| compound | case | method | remark | ¹⁷O C_Q [MHz] |
|---|---|---|---|---|
| InGaZnO4 quenched into the amorphous state at 270 K ps⁻¹ | O atom (bonded to 2 In and 2 Zn; 2.71 Å from the defect) at interstitial H (charge -1; as H on metal; nearest metals Zn at 1.6 Å, Zn at 2.0 Å, In at 2.7 Å, Ga at 2.8 Å and Zn at 3.1 Å) | LAK on r²SCAN geometries | such values missed their lab check; a learned potential made the glass; usually not the lowest form at this charge; includes a lasting rearrangement of the glass | -3.59 |